Calculated properties

According to r2SCAN meta-GGA, TiTaNbN3 (Imm2) (+0.5% uniaxial strain along [010]) has a calculated band gap of 0.00 eV. At the SevenNet-0 (machine-learned potential) level, lutetium hafnate pyrochlore shows a volume of 12.7 Å³ per atom. At the HSE06@PBE level, monoclinic Al2GaN4Y (Cm, #8) shows a calculated smallest direct gap of 3.925 eV. According to revTPSS, trigonal AuBi (P3m1, #156) (at the lattice parameters of AuIn) has a density of states within about 0.4 eV of the Fermi level of 0.458 states/eV per atom. According to PBE0@PBE, Ge3SiO8 (P2) (+1% biaxial strain in the (001) plane, other dimensions held) has a calculated smallest direct gap of 4.975 eV. According to revPBE+D3(BJ), trigonal sulphur (S) (P3221, #154) (remark: doubtful: it relaxed to a cell whose proportions differ from the given one's by over 8%) has a calculated smallest direct gap of 1.812 eV. According to PW91, monoclinic CoGeNi3Si3 (Pm, #6) (pressure: 1.5 GPa) has a density of states within about 0.2 eV of the Fermi level of 0.272 states/eV per atom. At the MACE-MPA-0 (machine-learned potential) level, tetragonal FeN2RbSc (P-4m2, #115) (remark: not the ground state) shows a volume of 19.7 Å³ per atom. According to MEAM (force field), cubic NiPd (Pm-3m, #221) has an energy relative to the C2/m structure of 267.6 meV/atom. At the HSE06@PBE level, monoclinic BiGa2N3 (Cm, #8) shows a calculated band gap of 1.24 eV. At the PBE+D3 level, Sn3GeTe8 (P2/m) shows a density of states within about 0.4 eV of the Fermi level of 0.581 states/eV per atom. At the GLLB-SC level, PbSnSSe (Amm2) (-2% uniaxial strain along [100]) shows a mean electron effective mass of 0.22 electron masses. At the PBE+U level, cubic Eu2O6TaTm (Fm-3m, #225) shows a lattice constant a of 8.347 Å. According to PET-OMAD-S (machine-learned potential), monoclinic ordered Hf0.25Zr0.25Ti0.5Si (Pm, #6) has a lowest optical phonon at the zone centre (negative if imaginary) of 136.8 cm⁻¹. At the HSE06@PBE level, PbFCl-type CaClF (pressure: 2.5 GPa) shows a calculated band gap of 7.25 eV. According to DFT-LDA, TiPtSe4 (P2/m) (remark: doubtful: it includes the strain energy of another functional's geometry) has a formation energy of -0.65 eV per atom.